SnBiO2I in I4mm / r2SCAN+rVV10 / conduction-band effective mass 0.26 m_e
monoclinic Zn3CdS3Te in Cm / DFT (PBEsol) (remark: doubtful: the gap is so narrow that the bands may be inverted) / orientationally averaged effective hole mass (harmonic average) 0.434 m_e